Calculated properties

Compound  Space group  System  Functional  Vacuum work function [eV]
Sc2Pd2Sn(0001) surface  R-3m  9.8 Å thin film  PBEsol  3.03